Relaxed structures from a DFT study of an adlayer of atomic N on Al-terminated Al3Ti(110)

They can include metastable forms and reference structures, such as a clean host or a free molecule. Learned potentials proposed many of the starting structures, and made any amorphous part.

A slab (Al66N9Ti18), relaxed in rev-vdW-DF2 with the first 48 atoms held:
93
Lattice="10.842 0 0 -2.7105 12.9145 0 0 0 22.5" pbc="T T F"
Al 1.355 2.152 6
Al 4.066 2.152 6
Al 6.776 2.152 6
Al 9.487 2.152 6
Al -1.355 6.457 6
Al 1.355 6.457 6
Al 4.066 6.457 6
Al 6.776 6.457 6
Al -1.355 10.762 6
Al 1.355 10.762 6
Al 4.066 10.762 6
Al 6.776 10.762 6
Al 0 0 7.355
Ti 2.711 0 7.355
Al 5.421 0 7.355
Ti 8.132 0 7.355
Ti 0 4.305 7.355
Al 2.71 4.305 7.355
Ti 5.421 4.305 7.355
Al 8.132 4.305 7.355
Al 0 8.61 7.355
Ti 2.711 8.61 7.355
Al 5.421 8.61 7.355
Ti 8.131 8.61 7.355
Al 1.355 2.152 8.71
Al 4.066 2.152 8.71
Al 6.776 2.152 8.71
Al 9.487 2.152 8.71
Al -1.355 6.457 8.71
Al 1.355 6.457 8.71
Al 4.066 6.457 8.71
Al 6.776 6.457 8.71
Al -1.355 10.762 8.71
Al 1.355 10.762 8.71
Al 4.066 10.762 8.71
Al 6.776 10.762 8.71
Ti 0 0 10.066
Al 2.711 0 10.066
Ti 5.421 0 10.066
Al 8.132 0 10.066
Al 0 4.305 10.066
Ti 2.71 4.305 10.066
Al 5.421 4.305 10.066
Ti 8.132 4.305 10.066
Ti 0 8.61 10.066
Al 2.711 8.61 10.066
Ti 5.421 8.61 10.066
Al 8.131 8.61 10.066
Al 1.354 6.475 11.288
Al 3.942 2.137 11.387
Al 9.353 2.087 11.4
Al 1.24 2.17 11.402
Al 6.671 2.155 11.434
Al 4.081 6.522 11.39
Al -1.396 10.739 11.414
Al 4.063 10.724 11.397
Al 6.751 10.708 11.406
Al 1.345 10.827 11.424
Al 6.772 6.442 11.504
Al -1.331 6.523 11.5
Al 2.415 4.4 12.661
Ti 5.25 12.8 12.692
Ti 2.532 0.035 12.786
Al 5.183 0.118 12.813
Al 7.873 4.218 12.814
Ti 5.179 4.274 12.795
Ti 8.107 8.581 12.822
Al -0.082 8.848 12.799
Al 7.848 12.899 12.793
Ti -0.2 4.084 12.851
Al 5.377 8.649 12.866
Ti 2.607 8.51 12.958
N 3.871 1.427 13.244
N 1.319 2.916 13.291
N 6.495 2.967 13.297
N -1.003 7.338 13.595
Al 0.75 6.506 13.907
N 3.675 4.403 14.079
Al 1.22 10.716 14.145
Al 6.663 10.674 14.107
N -1.624 12.901 14.108
N 3.847 12.903 14.091
N 9.196 4.336 14.201
Al 3.965 10.917 14.228
Al 6.429 6.649 14.274
Al -1.46 10.958 14.348
Al 3.909 6.273 14.422
N 2.361 7.28 14.405
Al 3.168 2.621 14.54
Al 6.954 1.733 14.633
Al 8.871 6.149 14.706
Al 0.859 1.73 14.898
Al 9.287 2.59 15.027

A slab (Al66N12Ti18), relaxed in rev-vdW-DF2 with the first 48 atoms held:
96
Lattice="10.842 0 0 -2.7105 12.9145 0 0 0 22.5" pbc="T T F"
Al 1.355 2.152 6
Al 4.066 2.152 6
Al 6.776 2.152 6
Al 9.487 2.152 6
Al -1.355 6.457 6
Al 1.355 6.457 6
Al 4.066 6.457 6
Al 6.776 6.457 6
Al -1.355 10.762 6
Al 1.355 10.762 6
Al 4.066 10.762 6
Al 6.776 10.762 6
Al 0 0 7.355
Ti 2.711 0 7.355
Al 5.421 0 7.355
Ti 8.132 0 7.355
Ti 0 4.305 7.355
Al 2.71 4.305 7.355
Ti 5.421 4.305 7.355
Al 8.132 4.305 7.355
Al 0 8.61 7.355
Ti 2.711 8.61 7.355
Al 5.421 8.61 7.355
Ti 8.131 8.61 7.355
Al 1.355 2.152 8.71
Al 4.066 2.152 8.71
Al 6.776 2.152 8.71
Al 9.487 2.152 8.71
Al -1.355 6.457 8.71
Al 1.355 6.457 8.71
Al 4.066 6.457 8.71
Al 6.776 6.457 8.71
Al -1.355 10.762 8.71
Al 1.355 10.762 8.71
Al 4.066 10.762 8.71
Al 6.776 10.762 8.71
Ti 0 0 10.066
Al 2.711 0 10.066
Ti 5.421 0 10.066
Al 8.132 0 10.066
Al 0 4.305 10.066
Ti 2.71 4.305 10.066
Al 5.421 4.305 10.066
Ti 8.132 4.305 10.066
Ti 0 8.61 10.066
Al 2.711 8.61 10.066
Ti 5.421 8.61 10.066
Al 8.131 8.61 10.066
Al 3.924 2.134 11.418
Al 9.345 2.133 11.419
Al 1.217 2.194 11.416
Al 6.638 2.194 11.415
Al 1.248 6.391 11.411
Al 6.668 6.392 11.41
Al 3.963 6.475 11.393
Al 9.385 6.476 11.393
Al -1.383 10.682 11.469
Al 4.038 10.681 11.471
Al 1.333 10.829 11.468
Al 6.754 10.829 11.468
Al 5.199 0.086 12.772
Al 10.62 0.085 12.77
Ti -0.184 4.313 12.767
Al 2.471 4.287 12.794
Ti 5.238 4.314 12.767
Al 7.892 4.29 12.797
Al -0.216 8.517 12.771
Al 5.205 8.514 12.77
Ti 2.509 8.55 12.758
Ti 7.931 8.553 12.759
Ti -0.163 12.888 12.786
Ti 5.256 12.889 12.787
N 3.838 7.252 13.228
N 9.259 7.253 13.229
N 3.818 1.349 13.258
N 9.239 1.348 13.26
N 1.103 2.995 13.255
N 6.526 2.997 13.254
N 1.091 0.068 14.11
N 6.512 0.071 14.113
N 3.814 4.313 14.118
N 9.235 4.313 14.12
N 1.085 8.602 14.133
N 6.506 8.601 14.132
Al 1.129 10.5 14.518
Al 6.549 10.5 14.517
Al -1.593 11.129 14.632
Al 3.828 11.132 14.637
Al 1.121 1.864 14.839
Al 6.544 1.868 14.84
Al 3.828 2.495 14.834
Al 9.248 2.495 14.835
Al 3.827 6.134 14.807
Al 9.25 6.135 14.808
Al 1.099 6.832 14.929
Al 6.52 6.833 14.929

A slab (Al66N12Ti18), relaxed in rev-vdW-DF2 with the first 48 atoms held:
96
Lattice="10.842 0 0 -2.7105 12.9145 0 0 0 22.5" pbc="T T F"
Al 1.355 2.152 6
Al 4.066 2.152 6
Al 6.776 2.152 6
Al 9.487 2.152 6
Al -1.355 6.457 6
Al 1.355 6.457 6
Al 4.066 6.457 6
Al 6.776 6.457 6
Al -1.355 10.762 6
Al 1.355 10.762 6
Al 4.066 10.762 6
Al 6.776 10.762 6
Al 0 0 7.355
Ti 2.711 0 7.355
Al 5.421 0 7.355
Ti 8.132 0 7.355
Ti 0 4.305 7.355
Al 2.71 4.305 7.355
Ti 5.421 4.305 7.355
Al 8.132 4.305 7.355
Al 0 8.61 7.355
Ti 2.711 8.61 7.355
Al 5.421 8.61 7.355
Ti 8.131 8.61 7.355
Al 1.355 2.152 8.71
Al 4.066 2.152 8.71
Al 6.776 2.152 8.71
Al 9.487 2.152 8.71
Al -1.355 6.457 8.71
Al 1.355 6.457 8.71
Al 4.066 6.457 8.71
Al 6.776 6.457 8.71
Al -1.355 10.762 8.71
Al 1.355 10.762 8.71
Al 4.066 10.762 8.71
Al 6.776 10.762 8.71
Ti 0 0 10.066
Al 2.711 0 10.066
Ti 5.421 0 10.066
Al 8.132 0 10.066
Al 0 4.305 10.066
Ti 2.71 4.305 10.066
Al 5.421 4.305 10.066
Ti 8.132 4.305 10.066
Ti 0 8.61 10.066
Al 2.711 8.61 10.066
Ti 5.421 8.61 10.066
Al 8.131 8.61 10.066
Al 1.308 6.462 11.341
Al 9.345 6.516 11.328
Al 6.801 10.802 11.333
Al 3.922 2.14 11.382
Al 9.351 2.105 11.39
Al 6.645 2.162 11.38
Al 4.001 6.434 11.375
Al 1.189 2.226 11.483
Al 6.715 6.365 11.493
Al 4.084 10.684 11.531
Al 1.318 10.816 11.472
Al -1.321 10.566 11.563
Ti 2.547 0.091 12.692
Ti 2.553 8.552 12.718
Ti 7.908 8.665 12.735
Al 2.492 12.91 12.737
Ti 7.965 0.053 12.797
Al 7.963 4.147 12.835
Al 2.433 4.229 12.764
Ti 5.284 4.236 12.81
Al 5.297 8.318 12.87
Al 7.946 12.802 12.851
Ti -0.153 4.774 12.958
N 3.885 1.346 13.237
N 9.39 1.275 13.211
N 6.585 2.904 13.24
N 3.768 7.178 13.207
N 0.907 3.135 13.288
Al -0.219 8.034 13.355
N -1.44 9.532 13.515
Al 6.197 10.579 13.869
N 6.486 0.127 14.118
N 3.757 4.205 14.089
N 9.227 4.116 14.232
N -1.523 12.671 14.178
Al 6.628 6.471 14.291
N 1.398 8.595 14.264
Al 10.153 2.514 14.374
N -0.162 6.406 14.419
Al -0.877 10.959 14.582
Al 6.123 1.848 14.733
Al 4.039 6.007 14.731
Al 1.548 10.384 14.816
Al 3.931 11.279 14.784
Al 3.652 2.442 14.853
Al 9.019 5.814 14.94
Al 1.563 6.835 14.973
Al 1.33 1.355 15.268

A slab (Al66N12Ti18), relaxed in rev-vdW-DF2 with the first 48 atoms held:
96
Lattice="10.842 0 0 -2.7105 12.9145 0 0 0 22.5" pbc="T T F"
Al 1.355 2.152 6
Al 4.066 2.152 6
Al 6.776 2.152 6
Al 9.487 2.152 6
Al -1.355 6.457 6
Al 1.355 6.457 6
Al 4.066 6.457 6
Al 6.776 6.457 6
Al -1.355 10.762 6
Al 1.355 10.762 6
Al 4.066 10.762 6
Al 6.776 10.762 6
Al 0 0 7.355
Ti 2.711 0 7.355
Al 5.421 0 7.355
Ti 8.132 0 7.355
Ti 0 4.305 7.355
Al 2.71 4.305 7.355
Ti 5.421 4.305 7.355
Al 8.132 4.305 7.355
Al 0 8.61 7.355
Ti 2.711 8.61 7.355
Al 5.421 8.61 7.355
Ti 8.131 8.61 7.355
Al 1.355 2.152 8.71
Al 4.066 2.152 8.71
Al 6.776 2.152 8.71
Al 9.487 2.152 8.71
Al -1.355 6.457 8.71
Al 1.355 6.457 8.71
Al 4.066 6.457 8.71
Al 6.776 6.457 8.71
Al -1.355 10.762 8.71
Al 1.355 10.762 8.71
Al 4.066 10.762 8.71
Al 6.776 10.762 8.71
Ti 0 0 10.066
Al 2.711 0 10.066
Ti 5.421 0 10.066
Al 8.132 0 10.066
Al 0 4.305 10.066
Ti 2.71 4.305 10.066
Al 5.421 4.305 10.066
Ti 8.132 4.305 10.066
Ti 0 8.61 10.066
Al 2.711 8.61 10.066
Ti 5.421 8.61 10.066
Al 8.131 8.61 10.066
Al 6.778 6.428 11.341
Al 1.355 10.789 11.34
Al 3.87 2.127 11.371
Al 9.29 2.133 11.384
Al 1.156 2.178 11.378
Al 6.583 2.169 11.377
Al 9.478 6.489 11.386
Al 4.058 10.729 11.386
Al 1.353 6.41 11.456
Al 4.095 6.563 11.477
Al -1.328 10.656 11.475
Al 6.774 10.812 11.459
Al 5.109 0.087 12.749
Ti 2.461 0.042 12.797
Ti 7.867 0.034 12.779
Al 10.518 0.104 12.774
Al 2.393 4.212 12.769
Al 7.815 4.203 12.753
Ti -0.267 4.276 12.779
Ti 5.175 4.254 12.797
Al -0.07 8.437 12.755
Al 5.352 8.785 12.755
Ti 8.066 8.553 13.017
Ti 2.647 8.664 13.017
N 3.761 1.387 13.215
N 9.17 1.406 13.228
N 1.049 2.914 13.214
N 6.463 2.9 13.229
N 4.371 7.316 13.544
N -1.048 9.907 13.545
Al 6.169 6.522 14.001
Al 0.75 10.695 14.006
N 1.007 0.048 14.116
N 3.724 4.258 14.115
N 9.107 4.318 14.114
N 3.692 12.899 14.114
Al 1.021 6.548 14.268
Al 6.443 10.67 14.27
Al 9.326 6.197 14.432
N 7.816 7.269 14.414
N 2.399 9.95 14.413
Al 3.91 11.019 14.435
Al 3.51 6.068 14.719
Al -1.913 11.153 14.715
Al 6.433 1.81 14.858
Al 1.001 1.866 14.851
Al 3.718 2.445 14.855
Al 9.139 2.489 14.854

A slab (Al66N12Ti18), relaxed in rev-vdW-DF2 with the first 48 atoms held:
96
Lattice="10.842 0 0 -2.7105 12.9145 0 0 0 22.5" pbc="T T F"
Al 1.355 2.152 6
Al 4.066 2.152 6
Al 6.776 2.152 6
Al 9.487 2.152 6
Al -1.355 6.457 6
Al 1.355 6.457 6
Al 4.066 6.457 6
Al 6.776 6.457 6
Al -1.355 10.762 6
Al 1.355 10.762 6
Al 4.066 10.762 6
Al 6.776 10.762 6
Al 0 0 7.355
Ti 2.711 0 7.355
Al 5.421 0 7.355
Ti 8.132 0 7.355
Ti 0 4.305 7.355
Al 2.71 4.305 7.355
Ti 5.421 4.305 7.355
Al 8.132 4.305 7.355
Al 0 8.61 7.355
Ti 2.711 8.61 7.355
Al 5.421 8.61 7.355
Ti 8.131 8.61 7.355
Al 1.355 2.152 8.71
Al 4.066 2.152 8.71
Al 6.776 2.152 8.71
Al 9.487 2.152 8.71
Al -1.355 6.457 8.71
Al 1.355 6.457 8.71
Al 4.066 6.457 8.71
Al 6.776 6.457 8.71
Al -1.355 10.762 8.71
Al 1.355 10.762 8.71
Al 4.066 10.762 8.71
Al 6.776 10.762 8.71
Ti 0 0 10.066
Al 2.711 0 10.066
Ti 5.421 0 10.066
Al 8.132 0 10.066
Al 0 4.305 10.066
Ti 2.71 4.305 10.066
Al 5.421 4.305 10.066
Ti 8.132 4.305 10.066
Ti 0 8.61 10.066
Al 2.711 8.61 10.066
Ti 5.421 8.61 10.066
Al 8.131 8.61 10.066
Al 4.031 2.105 11.328
Al 9.485 2.143 11.419
Al 6.742 2.205 11.367
Al 1.289 6.422 11.391
Al 6.75 6.436 11.417
Al 4.012 6.488 11.448
Al -1.492 10.697 11.371
Al 1.22 10.758 11.372
Al 3.955 10.762 11.44
Al 6.614 10.781 11.4
Al 1.348 2.197 11.471
Al 9.431 6.479 11.48
Al 7.859 4.302 12.715
Al -0.266 8.584 12.667
Al 7.856 12.715 12.713
Ti 7.967 0.29 12.764
Ti -0.111 4.266 12.804
Al 2.529 4.54 12.823
Ti 2.524 8.605 12.813
Ti 7.894 8.734 12.76
Ti -0.252 12.774 12.795
Al 2.45 12.77 12.786
Al 5.171 8.649 12.865
N -1.49 9.951 13.248
N 1.124 11.483 13.249
N 9.525 1.31 13.331
N 3.808 9.952 13.291
N 1.422 2.963 13.504
Ti 5.173 4.302 13.47
Al 3.268 2.181 13.856
N 9.201 4.182 14.062
N 0.993 8.557 14.058
N -1.704 12.807 14.128
N 3.739 12.912 14.142
N 6.519 8.546 14.203
Al 3.67 6.459 14.293
Al 1.054 6.665 14.471
Al 6.834 6.696 14.528
Al 0.389 1.661 14.56
N 4.865 2.735 14.562
Al 4.252 11.173 14.642
Al 6.428 1.803 14.729
N 5.3 5.736 14.726
Al 9.337 5.984 14.675
Al 0.641 10.312 14.684
Al 8.884 2.493 14.893
Al -1.815 11.036 14.875
Al 6.594 10.252 15.071
